Simulation summary

[DFT (r2SCAN)] Na₂Cu₂SnS₄ (space group C2/m, monoclinic): reflectance (450 nm) = 17 %, reflectance (550 nm) = 25 %, reflectance (633 nm) = 33 %, reflectance (650 nm) = 33 %
[r²SCAN shifted to the HSE06 gap + SOC] SrBi2HfO6 (space group R3): refractive index at 589 nm (across c) = 2.40, refractive index at 589 nm (along c) = 2.32
[DFT (r2SCAN)] VPd₅Cu₂ (space group Pbam, orthorhombic): magnetic moment = 0.00 μB per atom
[r²SCAN+rVV10] Tl₄La₃PuS₈ (space group R3̄m, rhombohedral): electrons per atom (filled shells, Tl 6s) = 1.9, band centre from the valence band top (filled shells, Tl 6s) = -4.69 eV, electrons per atom (filled shells, Tl 6p) = 0.9, electrons per atom (filled shells, La 5d) = 1.7, electrons per atom (filled shells, La 4f) = 0.2, band centre from the valence band top (filled shells, La 4f) = -2.02 eV
[r²SCAN+rVV10] ZnMn₂O₈ (space group P3̄, trigonal): elastic constant (C11) = 55.5 GPa, elastic constant (C12) = 1.7 GPa, elastic constant (C13) = 17.6 GPa, elastic constant (C33) = 38.4 GPa, elastic constant (C44) = 19.9 GPa, elastic constant (C14) = -6.8 GPa
[DFT (r2SCAN)] Pd₈Ag (space group I4/mmm, tetragonal): plasma frequency = 5.63 eV, rms Fermi velocity = 3.63 ×10⁵ m/s, resistivity times mean free path = 7.36 ×10⁻¹⁶ Ω m², spin polarisation of current = 11 %
[hybrid DFT (HSE06)] LaCoPdSi₂ (space group I4̄m2, tetragonal): calculated band gap = 0.00 eV
[DFT (r2SCAN)] LaY(PO₄)₂ (space group P3̄m1, trigonal): hole mass (in the ab plane) = 1.9 m_e, hole mass (along c) = 22 m_e
[DFT (r2SCAN)] Sc₄In (space group I4/mmm, tetragonal): permittivity at 633 nm (ε1) = 1.8, permittivity at 633 nm (ε2) = 14
[DFT (r2SCAN)] Ti₆CrCo₅ (space group Cmmm, orthorhombic): shear modulus = 86.1 GPa, Young's modulus = 219 GPa, Poisson ratio = 0.27, density = 6.60 g/cm³, hydrostatic bulk modulus = 161 GPa, universal anisotropy index = 0.05
[r²SCAN shifted to the HSE06 gap] GaZrF₅ (space group C2/c, monoclinic): refractive index at 589 nm (at 3° from c) = 1.62, refractive index at 589 nm (along b) = 1.63, refractive index at 589 nm (nearly perpendicular to the bc plane) = 1.66
[DFT (r2SCAN)] Mg₂AgAuAs₂ (space group Pm, monoclinic): states at the Fermi level per eV per atom of its element (Ag 4d) = 0.014, states at the Fermi level per eV per atom of its element (Au 5d) = 0.017, states at the Fermi level per eV per atom of its element (As 4s) = 0.009, states at the Fermi level per eV per atom of its element (As 4p) = 0.080
[hybrid DFT (HSE06)] CuHP₂O₆ (space group C2/c, monoclinic): calculated band gap = 3.81 eV
[r²SCAN+U] PuTiO₅ (space group C2/m, monoclinic): nearest neighbours (Pu–O) = 1.82 Å, nearest neighbours (Ti–O) = 1.86 Å
[DFT (r2SCAN)] Sc₂In₃ (space group P4/m, tetragonal): volume = 22.6 Å³ per atom
[DFT (r2SCAN)] Sr₂BiZnO₅ (space group Cmc2₁, orthorhombic): mean Bader basin volume (Sr) = 16.2 Å³, mean Bader basin volume (Bi) = 15.5 Å³, mean Bader basin volume (Zn) = 10.5 Å³, mean Bader basin volume (O) = 14.3 Å³